Computed values

Calculations on orthorhombic FeNi4 in Immm ((100) in-plane biaxial strain of +3%) with WC yield a net magnetic moment μ of 1.07 Bohr magnetons per atom. In experiments on unstrained FeNi4 (fcc, Fm-3m), the saturation moment per atom is 1 μB (0 K).

With RS-DDH, we obtain for orthorhombic CuSiO3 in Pmma (remark: not the ground state) a net magnetic moment μ of 0.20 Bohr magnetons per atom.

Calculations on monoclinic Zr3Pt6Fe2Co in C2/m with DFT (PBEsol) yield a net magnetic moment μ of 0.38 Bohr magnetons per atom.

With DFT (PBEsol), we obtain for rhombohedral Cd2Mn5Te7 in R3m (lattice fixed to that of Cd2Zn5Te7) a net magnetic moment μ of 1.72 Bohr magnetons per atom.

With mBJ, we obtain for RbCrF6 in R-3 (-3.6% biaxial strain in the (0001) plane, other dimensions held) a net magnetic moment μ of 0.12 Bohr magnetons per atom.

Calculations on cubic MnTiF6 in Fm-3m (uniaxial strain ε = -1% along [111]) with PBEsol+U yield a net magnetic moment μ of 0.62 Bohr magnetons per atom.

With PBEsol+SOC, we obtain for cubic TiCu7 in Fm-3m (lattice fixed to that of TiIr7) (remark: doubtful) a net magnetic moment μ of 0.10 Bohr magnetons per atom.

Calculations on tetragonal Nb5Fe in P4/mmm with HSEsol yield a net magnetic moment μ of 0.10 Bohr magnetons per atom.

Calculations on trigonal Rh3CoGa2 in P-3m1 with r2SCAN meta-GGA yield a net magnetic moment μ of 0.44 Bohr magnetons per atom.

With DFT-LDA, we obtain for rhombohedral CdNiC2O6 in R-3 ((0001) in-plane biaxial strain of -2%) a net magnetic moment μ of 0.20 Bohr magnetons per atom.

With MGGAC, we obtain for rhombohedral CsNa2CeCl6 in R3 a net magnetic moment μ of 0.10 Bohr magnetons per atom.

Calculations on VFe2Si in Fm-3m (at 7.5 GPa) with OFR2 yield a net magnetic moment μ of 0.22 Bohr magnetons per atom.

Calculations on monoclinic Fe5Ga in C2/m (uniaxial ε_[010] = +2.4%, ε⊥ = 0) with HSE06 hybrid DFT yield a net magnetic moment μ of 2.35 Bohr magnetons per atom.

With r2SCAN+rVV10, we obtain for CoBi2O6 in P-31m a net magnetic moment μ of 0.34 Bohr magnetons per atom.

With HISS, we obtain for hexagonal Eu2Cu2SiGe in P-6m2 (lattice fixed to that of Ca2Cu2SiGe) (remark: doubtful: it relaxed to a cell whose proportions differ from the given one's by over 8%) a net magnetic moment μ of 2.31 Bohr magnetons per atom.

Calculations on MnV3P2 in I4mm with r2SCAN meta-GGA yield a net magnetic moment μ of 0.66 Bohr magnetons per atom.

With PBEsol+SOC, we obtain for orthorhombic Mn2OsSi in Pmmm (lattice fixed to that of Mn2FeSi) a net magnetic moment μ of 0.53 Bohr magnetons per atom.

Calculations on orthorhombic V2Mn3Al in Cmmm (uniaxial ε_[100] = +1.6%, ε⊥ = 0) with r2SCAN+rVV10 (remark: doubtful) yield a net magnetic moment μ of 0.68 Bohr magnetons per atom.

With r2SCAN meta-GGA, we obtain for Sb2CrO2Te3 in I4/mmm (on the lattice of Sb2CrO2Se3) a net magnetic moment μ of 0.39 Bohr magnetons per atom.

Calculations on rhombohedral La2FeZnO6 in R-3 with DFT-LDA yield a net magnetic moment μ of 0.20 Bohr magnetons per atom.

Calculations on tetragonal MoCo4Al3 in P4/mmm with r2SCAN meta-GGA yield a net magnetic moment μ of 0.39 Bohr magnetons per atom.

Calculations on cubic ScCo4Zn in F-43m (uniaxial strain ε = +1.5% along [111]) with r2SCAN+rVV10 yield a net magnetic moment μ of 0.97 Bohr magnetons per atom.

Calculations on BaIrAsO6 in P312 with HISS yield a net magnetic moment μ of 0.22 Bohr magnetons per atom.

With optB86b-vdW+U, we obtain for monoclinic GdVO4 in P2/c (lattice fixed to that of GdTaO4) a net magnetic moment μ of 1.17 Bohr magnetons per atom.